## SnZnAg2S4 (I-42m, No. 121)
DFT-r2SCAN results
elastic constant (C11): 72.3 GPa
elastic constant (C12): 55.7 GPa
elastic constant (C13): 54.6 GPa
elastic constant (C33): 87.2 GPa
elastic constant (C44): 22.7 GPa
elastic constant (C66): 31.2 GPa